Calculated properties

formula & system & theory & remark & mean effective coordination number (ECoN) of La & average La bond length [Å] & avg. La partial charge (Bader) [e] & shortest interatomic distance between La and H [Å] & average bond vector change in regions remote from the dopants [Å] \\
\hline
freestanding Hf$_{0.5}$Zr$_{0.5}$O$_{2}$ membrane with (010) faces and 6 cation layers, derived from the polar oIII polymorph (Pca2_1) & polar axis c, Hf and Zr in alternate planes, 2×1 cell, bare, doped with 1 La for Hf and 1 interstitial H per 53 Å² cell, dopants in the middle layers & r2SCAN+rVV10 & not checked against measurements; the doped film is only metastable; includes a lasting rearrangement of the host & 7.5 & 2.442 & 2.16 & 4.62 & 0.11 \\